{"compound": "ZnTi2N MAX phase", "system": "substitutional Ru impurity at the Zn site, substituted fraction x = 1/8", "method": "PBEsol", "energy of substitution [eV]": 0.4}
{"compound": "lead hafnate", "space_group": "R3c, rhombohedral", "system": "substitutional Ag impurity at the Pb site, substituted fraction x = 1/6", "method": "PET-OMat-S (machine-learned potential)", "energy of substitution [eV]": 2.5}
{"compound": "Sn3Ge6Si", "space_group": "Cm", "system": "C substituting for Ge (site 2 of 6), 1 in 18", "method": "MACE-MPA-0 (machine-learned potential)", "energy of substitution [eV]": 2.2}
{"compound": "TiPtSi", "space_group": "Pnma", "system": "Zr substituting for Ti, 1 in 8", "method": "PBEsol", "energy of substitution [eV]": -0.3}
{"compound": "Cu3Au-type SnNi3", "system": "substitutional Be impurity at the Ni site, substituted fraction x = 1/24", "method": "PET-OMat-S (machine-learned potential)", "energy of substitution [eV]": 0.2}
{"compound": "RuLaBa2O6", "space_group": "P-1, triclinic", "system": "substitutional Co impurity at the Ru site, substituted fraction x = 1/4", "method": "r²SCAN+rVV10", "remark": "not the ground state; doubtful: it includes the strain energy of another functional's geometry", "energy of substitution [eV]": 1.9}
{"compound": "ordered Cd0.25Hg0.375Zn0.375S", "space_group": "P-4, tetragonal", "system": "substitutional Al impurity at the Zn site (site 1 of 2), substituted fraction x = 1/6", "method": "HSE06", "remark": "doubtful: it includes the strain energy of another functional's geometry", "energy of substitution [eV]": 0.1}
{"compound": "ordered Ge0.5SiSn0.5C", "space_group": "P6_3mc, hexagonal", "system": "substitutional As impurity at the Sn site, substituted fraction x = 1/8", "method": "PET-OMat-S (machine-learned potential)", "energy of substitution [eV]": 1.0}
{"compound": "PdTi2ZrO", "space_group": "I4/mcm, tetragonal", "system": "substitutional C impurity at the O site, substituted fraction x = 1/6", "method": "PBEsol", "energy of substitution [eV]": 3.6}
{"compound": "ScAg5", "space_group": "P4/mmm", "system": "Zn substituting for Ag (next to 9 Ag and 1 Sc), 1 in 20", "method": "PET-OMAD-S (machine-learned potential)", "energy of substitution [eV]": -0.1}
{"compound": "Ge3P4", "space_group": "P-43m, cubic", "system": "substitutional B impurity at the Ge site, substituted fraction x = 1/24", "method": "PBEsol", "energy of substitution [eV]": 0.6}
{"compound": "orthorhombic silicon diselenide", "space_group": "Ibam, orthorhombic", "system": "substitutional Cd impurity at the Si site, substituted fraction x = 1/12", "method": "rVV10", "energy of substitution [eV]": 1.9}